Calculated properties

We ran GGA-PBEsol on YScO₂S [P4mm, #99] (remark: without LO-TO splitting) and found that its highest-frequency Γ mode without LO–TO splitting is 572 cm^-1.